PBE+D3 gives a neutral O vacancy (next to 1 Ga) in BaLaGaO₄ in I4mm (35 atoms per supercell, pure elements as reference) (remark: doubtful: it includes the strain energy of another functional's geometry) a formation enthalpy of 4.95 eV. r²SCAN predicts that a neutral Na vacancy in NaMgBO₃ in C2/c (36 atoms per supercell, pure elements as reference) has a formation enthalpy of 4.01 eV.